Simulation summary

formula & space group & method & result \\
\hline
Zr-Pt-Au compound Zr$_{2}$PtAu & P4/mmm, #123 & PBEsol+SOC & electronic DOS in a window of about ±0.2 eV centered on the Fermi energy 1.008 states/eV per atom; ⟨v$_{F}$⟩ 4.924 10⁵ m/s \\
MgHg$_{2}$STe$_{2}$ & Cm, #8 & r2SCAN & electron band mass 0.07 m_e \\
Cd$_{3}$ZnS$_{2}$Te$_{2}$ & Fmm2, #42 & LDA+U & V/N 26.5 Å³ per atom \\
ordered AlAs$_{0.6}$Sb$_{0.4}$ & Imm2, #44 & PBEsol & speed of sound (longitudinal, polycrystalline) 5.254 km/s; shear sound speed (polycrystalline) 2.947 km/s; Debye characteristic temperature from elastic data 332.6 K \\